Formula & System & Method & Remark & Electrons donated by the defect to the electrode (Bader) & Bader effective charge of the N atom (negative = electrons gained) [e] \\
\hline
substitutional N on the O site in the TiN(001)/m-HfO$_{2}$(010)/TiN(001) MIM stack, O-rich by 3.7 per nm² & interface 1, 2.1 Å from the electrode's outermost plane, site bonded to 2 Hf and 1 Ti, 9.4×10¹³ /cm² & hybrid DFT (HSE06) & one site in one model & -0.27 & -1.67 \\